Re2GaC (space group P63/mmc) was studied in HSE06, where its density of states within about 0.2 eV of the Fermi level equals 0.575 states/eV per atom.

hexagonal LaCuPb (space group P6$_{3}$mc) (lattice fixed to that of LaAgPb) was studied in optPBE-vdW, where its density of states within about 0.2 eV of the Fermi level equals 0.200 states/eV per atom.

BaMg2AgAu (space group I4mm) was studied in vdW-DF, where its density of states within about 0.2 eV of the Fermi level equals 0.486 states/eV per atom.

rhombohedral La$_{2}$Ge$_{2}$Se (space group R$\bar{3}$m) (under 2 GPa) was studied in mBEEF, where its density of states within about 0.2 eV of the Fermi level equals 0.350 states/eV per atom.